Calculated properties

Task: estimate the r2SCAN result for a dilute Mn solute in D03 Fe3Co (space group Fm-3m) (remark: it replaces Co).
Answer: heat of solution at saturation 0.55 eV, change of volume 3.2 Å³ per solute atom and solute moment 3.2 μB

Task: estimate the r2SCAN with HSE06 band edges result for a missing Zr atom (v_Zr) in PZT 20/80 (space group Cmm2, #35) (in the growth that favours it most) (remark: further charges may be stable).
Answer: formation energy with Fermi level at valence band top (charge +4) 4.49 eV, formation energy with Fermi level at valence band top (charge +3) 4.01 eV, formation energy with Fermi level at valence band top (charge +2) 4.33 eV, formation energy with Fermi level at valence band top (charge +1) 4.68 eV, formation energy with Fermi level at valence band top (charge 0) 4.84 eV and formation energy with Fermi level at valence band top (charge -1) 5.78 eV

Q: What does r2SCAN with HSE06 band edges give for a missing O atom (v_O) in orthorhombic cesium sulfate (site 4c at 0.44 0.25 0.59, in the growth that favours it most) (remark: further charges may be stable; From another starting structure this defect rearranged the whole cell, so a lower form exists, its energies are upper limits, and its levels may be wrong)?
A: The formation energy with Fermi level in mid gap is 0.52 eV.

Task: estimate the r2SCAN+rVV10 with HSE06 band edges result for a F-for-Te substitution (F_Te) in MgBe2Te3 (space group Cc, #9) (site 4a at 0.36 0.4 0.1).
Answer: emission width at 300 K (hole capture at charge -1) 0.52 eV

Task: estimate the HSE06 result for interstitial Ge (Ge_i) in Mg2GeSe4 (space group Pnma, #62) (remark: further charges may be stable).
Answer: transition level above valence band (+4/+2) 0.21 eV, transition level below conduction band (+4/+2) 2.21 eV, transition level above valence band (+2/0) 1.56 eV, transition level below conduction band (+2/0) 0.86 eV, transition level above valence band (0/-1) 1.99 eV and transition level below conduction band (0/-1) 0.44 eV

Q: What does r2SCAN give for the (10-10) surface of CeMgTl (space group P-62m, #189) (terminated by Ce over Tl)?
A: The surface energy is 1.08 J/m².

Task: estimate the r2SCAN with HSE06 band edges result for Ce on Na's site in Na2BeB2O5 (space group C2/c) (in the growth that favours it most).
Answer: formation energy with Fermi level at valence band top (charge +3) -6.82 eV, formation energy with Fermi level at valence band top (charge +2) -6.17 eV, formation energy with Fermi level at valence band top (charge +1) -1.67 eV, formation energy with Fermi level at valence band top (charge 0) 3.31 eV, formation energy with Fermi level at valence band top (charge -1) 9.57 eV and formation energy with Fermi level at valence band top (charge -2) 16.07 eV

Q: What does r2SCAN give for a neutral missing Nb atom (v_Nb) in niobium nitride (space group Fm-3m, #225) (Nb-rich)?
A: The unrelaxed formation energy is 0.50 eV and the change of net moment is 0.0 μB.

Q: What does HSE06 give for a Ga–B defect pair (Ga_Si–B_Si) in diamond cubic silicon?
A: The binding energy (positive if they attract) (Fermi level at the valence band's top) is 0.20 eV, the binding energy (positive if they attract) (Fermi level at mid-gap) is -0.42 eV, the binding energy (positive if they attract) (Fermi level at the conduction band's bottom) is -0.42 eV and the binding energy (positive if they attract) (between neutral defects) is 0.20 eV.

Task: estimate the HSE06 result for O vacancy in O3-NaRhO2 (space group R-3m).
Answer: transition level above valence band (0/-1) 2.32 eV, transition level below conduction band (0/-1) 0.90 eV, transition level above valence band (-1/-2) 2.75 eV and transition level below conduction band (-1/-2) 0.47 eV

Q: What does r2SCAN give for the (001) surface of BaRhIn2 (space group Cmcm, #63) (terminated by In over BaRh)?
A: The outer atoms move out from slab middle (In) is -0.13 Å.

Task: estimate the DD-RSH-CAM result for Sn on In's site in Bi2In4S9 (space group P-3c1) (site 4d at 1/3 2/3 0.02) (remark: further charges may be stable).
Answer: transition level above valence band (+1/-1) 1.51 eV and transition level below conduction band (+1/-1) 0.53 eV

Task: estimate the r2SCAN with HSE06 band edges result for K on Ba's site in tetragonal BaTiO3 (space group P4mm) (in the growth that favours it most) (remark: further charges may be stable; By its imaginary polar vibration the perfect crystal would distort at 0 K, and these numbers are for the undistorted form).
Answer: formation energy with Fermi level in mid gap 0.08 eV

Task: estimate the r2SCAN result for a N–C defect pair (N_O–C_Al) in alpha-alumina (remark: C_Al–N_O(-4) has rearranged away from the named sites; C_Al–N_O(-4) may not be converged; the host may rearrange around C_Al–N_O(-4); the host may rearrange around C_Al(-3)).
Answer: binding energy (positive if they attract) (C_Al(-3) + N_O(-1) → C_Al–N_O(-4)) -0.55 eV

Task: estimate the r2SCAN result for a neutral missing Ga atom (v_Ga) in CuGa3P2Se2 (space group P-4m2, #115) (site 2f at 0.5 0.5 0.26, Ga-rich).
Answer: unrelaxed formation energy 3.19 eV

Q: What does r2SCAN give for the (100) surface of BaMg2Ag4 (space group I4/mmm, #139) (terminated by 2 Ag over BaMg2)?
A: The tensile surface stress averaged over directions is 0.2 N/m.

Q: What does r2SCAN with HSE06 band edges give for a Si-for-B substitution (Si_B) in Sr6CaHf(BO3)6 (space group R-3, #148) (in the growth that favours it most)?
A: The formation energy with Fermi level at valence band top (charge +1) is -2.69 eV, the formation energy with Fermi level at valence band top (charge 0) is 2.61 eV and the formation energy with Fermi level at valence band top (charge -1) is 6.84 eV.

Task: estimate the r2SCAN result for cubic silver phosphate.
Answer: calculated least direct gap 0.72 eV

Q: What does r2SCAN give for the (100) surface of Eu3Ag2 (space group P4/mbm, #127) (terminated by half a plane of Eu over Ag)?
A: The outer atoms move out from slab middle (Eu) is 0.04 Å.

Q: What does r2SCAN give for the (100) surface of lithium metaarsenate (space group C2/c, #15) (terminated by half a plane of Li over O)?
A: The surface energy is 0.60 J/m².

Task: estimate the r2SCAN result for the (100) surface of Ca3Ag3Al (space group C2/m, #12) (terminated by Ca over Ag).
Answer: outer atoms move out from slab middle (Ca) -0.15 Å

Task: estimate the r2SCAN with HSE06 band edges result for a Li-for-Mg substitution (Li_Mg) in chalcopyrite magnesium silicon arsenide (space group I-42d, #122) (in the growth that favours it most).
Answer: formation energy with Fermi level in mid gap 0.34 eV

Task: estimate the r2SCAN result for the (01-12) surface of Y2Co17 (space group R-3m) (ending in YCo over 2 Co).
Answer: work function 3.92 eV

Q: What does r2SCAN give for the (0001) surface of tin triphosphide (space group R-3m, #166) (terminated by Sn over 3 P)?
A: The outer atoms move out from slab middle (Sn) is -0.06 Å.